According to r2SCAN, an N vacancy near the interface of Al2O3 on Al0.25Ga0.75N(0001) (4.0 Å into the Al0.25Ga0.75N from interface 1, the Ga face, (0001), of Al0.25Ga0.75N against Al2O3, at a site bonded to 2 Al + 2 Ga) (remark: one site in one model; one charge is only metastable; the same calculation in HSE06 missed its lab check) has a thermodynamic charge transition level ε(0/-1) referenced to the Al0.25Ga0.75N valence band maximum of 3.00 eV.
At the HSE06 level, an N DB with two Si back bonds near the Si3N4/Al0.25Ga0.75N interfaces on the polar faces (3.3 Å into the amorphous Si3N4 from interface 1, the metal face, (0001), of Al0.25Ga0.75N against Si3N4) (remark: one site in one model; one charge is only metastable; the glass itself may hold the carrier; this method missed its lab check) shows a thermodynamic charge transition level ε(+1/0) referenced to the Al0.25Ga0.75N valence band maximum of 0.29 eV, an E_C − E_t (+1/0, Al0.25Ga0.75N) of 3.43 eV, an E_t − E_v (+1/0), a-Si3N4 of -0.32 eV and an E_CBM(a-Si3N4) − ε(+1/0) of 4.76 eV.